crystal	space group	system	theory	remark	result
rhombohedral AlO<sub>3</sub>Ti	R3c, No. 161	on the lattice of AlInO3	LDA	-	mean NN distance 1.931 angstrom; mean distance between the titanium site and the 6 closest atoms 2.065 angstrom
CsHClF	Ima2	-1.5% biaxial strain in the (010) plane, other dimensions held	GGA-PBEsol	-	mean NN distance 1.743 angstrom; shortest F–neighbor distance in the first coordination shell 1.032 angstrom; longest F bond length in the first coordination shell 1.032 angstrom
monoclinic As<sub>3</sub>Ga<sub>2</sub>In<sub>2</sub>Sb	Pm, No. 6	+3% biaxial strain in the (001) plane, other dimensions held	GGA-PBEsol	-	mean NN distance 2.567 angstrom; shortest In–neighbor distance in the first coordination shell 2.670 angstrom; longest In bond length in the first coordination shell 2.826 angstrom
rhombohedral HgPbSSe	R3m, No. 160	-	GGA-PBE	doubtful	mean NN distance 2.872 angstrom
ScGe2SbTe5	P3m1	+3% biaxial strain in the (0001) plane, other dimensions held	rev-vdW-DF2	-	mean NN distance 2.977 angstrom; shortest Sc–neighbor distance in the first coordination shell 2.915 angstrom; longest Sc bond length in the first coordination shell 3.072 angstrom
monoclinic Al<sub>5</sub>Ni	C2/m, No. 12	-4.5% uniaxial strain along [100], other dimensions held	GGA-PBE	-	mean NN distance 2.603 angstrom; shortest Al–neighbor distance in the first coordination shell 2.559 angstrom; longest Al bond length in the first coordination shell 2.873 angstrom
beta-silicon nitride	-	+2.25% biaxial strain in the (0001) plane, other dimensions held	GGA-PBEsol	-	mean NN distance 1.760 angstrom; shortest Si–neighbor distance in the first coordination shell 1.759 angstrom; longest Si bond length in the first coordination shell 1.773 angstrom
orthorhombic MoTa	Cmmm, No. 65	+2.25% biaxial strain in the (100) plane, other dimensions held	GGA-PBE	-	mean NN distance 2.805 angstrom; shortest Mo–neighbor distance in the first coordination shell 2.805 angstrom; longest Mo bond length in the first coordination shell 2.880 angstrom
hexagonal Re<sub>2</sub>SSe<sub>3</sub>	P-6m2, No. 187	on the lattice of W2SSe3	PBE+D3(BJ)	-	mean NN distance 2.488 angstrom; mean distance between the rhenium site and the 6 closest atoms 2.505 angstrom
trigonal HfS<sub>2</sub>Se<sub>2</sub>Zr	P-3m1, No. 164	+3% uniaxial strain along [1-100], other dimensions held	PBE+D3(BJ)	-	mean NN distance 2.617 angstrom; shortest Se–neighbor distance in the first coordination shell 2.663 angstrom; longest Se bond length in the first coordination shell 2.684 angstrom
NbS<sub>4</sub>W	-	two-dimensional structure, +0.8% biaxial strain in its plane	r²SCAN	-	mean NN distance 2.428 angstrom; distance between the outermost atomic planes 3.102 angstrom; shortest W–neighbor distance in the first coordination shell 2.415 angstrom; longest W bond length in the first coordination shell 2.431 angstrom
rhombohedral barium hexafluorogermanate (BaGeF<sub>6</sub>)	R-3m, No. 166	+2.4% biaxial strain in the (0001) plane, other dimensions held	GGA-PBE	-	mean NN distance 1.974 angstrom; shortest F–neighbor distance in the first coordination shell 1.840 angstrom; longest F bond length in the first coordination shell 1.840 angstrom
14H-silicon carbide	-	+1.6% uniaxial strain along [1-100], other dimensions held	r²SCAN	-	mean NN distance 1.892 angstrom; shortest C–neighbor distance in the first coordination shell 1.890 angstrom; longest C bond length in the first coordination shell 1.906 angstrom
tetragonal Cd<sub>2</sub>SnTe<sub>3</sub>	I4/mmm, No. 139	on the lattice of SnGe2Te3	GGA-PBE	-	mean NN distance 3.043 angstrom; mean distance between the cadmium site and the 6 closest atoms 3.068 angstrom
W3MoS8	Pmm2	-3.6% biaxial strain in the (010) plane, other dimensions held	PBE+D3(BJ)	-	mean NN distance 2.383 angstrom; shortest Mo–neighbor distance in the first coordination shell 2.378 angstrom; longest Mo bond length in the first coordination shell 2.381 angstrom
tetragonal lead scandium tantalate (Pb<sub>2</sub>ScTaO<sub>6</sub>)	P4/mmm, No. 123	on the lattice of Ba2ScTaO6	GGA-PBEsol	-	mean NN distance 2.160 angstrom; mean distance between the lead site and the 12 closest atoms 2.912 angstrom